Calculated properties

tetragonal Pd2Cu2InSn (space group No. 107) by MACE-MPA-0 (machine-learned potential) -> formation energy -0.27 eV per atom
trigonal Mg2PbS3 (space group No. 164) by DFT-PBEsol -> volume 20.1 Å³ per atom
Zn7S2Se2Te3 (space group C2/m), on the lattice of Sn7S2Se2Te3 by DFT-PBEsol -> lowest optical phonon at the zone centre (negative if imaginary) -87.86 cm⁻¹
monoclinic CaPb2Br2Cl4 (space group No. 8) by vdW-DF-C09 (remark: doubtful) -> hole mass (harmonic mean over directions) 1.488 m_e
orthorhombic In2B2AsSb3 (space group No. 25) by DFT-PBEsol -> density of states within about 0.2 eV of the Fermi level 0.183 states/eV per atom
rhombohedral Al2HfN2 (space group No. 166), in the Sc2HfN2 lattice by HSE06+D3(BJ) -> density of states within about 0.2 eV of the Fermi level 0.266 states/eV per atom
monoclinic TiNbC (space group No. 8) by DFT-PBEsol -> formation energy -0.62 eV per atom
anti-ThCr2Si2-type Gd2BiO2, biaxial ε∥ = +1%, (001) plane by DFT (r2SCAN) (remark: without LO-TO splitting) -> highest zone-center phonon 495 cm⁻¹
NiCu2 (space group I4/mmm), on the lattice of PdCu2 by optB88-vdW -> theoretical band gap 0.00 eV
triclinic BaBO3 (space group No. 1), at a pressure of 1.5 GPa by MACE-MPA-0 (machine-learned potential) (remark: doubtful: it relaxed to a cell whose proportions differ from the given one's by over 8%) -> volume 16.1 Å³ per atom
rhombohedral Ni3In2Te2 (space group No. 166) by hybrid DFT (HSE06) -> theoretical band gap 0.00 eV
tetragonal Fe4HfSi3 (space group No. 123), biaxial ε∥ = -2%, (001) plane by WC+SOC (remark: doubtful: the average over energy may be far from the value at the Fermi level itself, and can even change the other way) -> density of states within about 0.2 eV of the Fermi level 0.332 states/eV per atom
In2Al5Sb7 (space group R3m) by DFT (r2SCAN) -> elastic constant C13 27.02 GPa, elastic constant C33 103.0 GPa, elastic constant C44 25.56 GPa, Poisson's ratio (Hill average) 0.264, Vickers hardness (empirical estimate) 4.397 GPa, longitudinal speed of sound in a polycrystal 4.417 km/s
Ga5P4Sb (space group R3m) by hybrid DFT (HSE06) -> theoretical smallest direct gap 0.590 eV
orthorhombic ordered Si0.5Ge0.5 (space group No. 24) by MS-PBEl -> theoretical smallest direct gap 1.005 eV
tetragonal YLuZnIn (space group No. 139) by rev-vdW-DF2 (remark: doubtful: it includes the strain energy of another functional's geometry) -> formation energy -0.43 eV per atom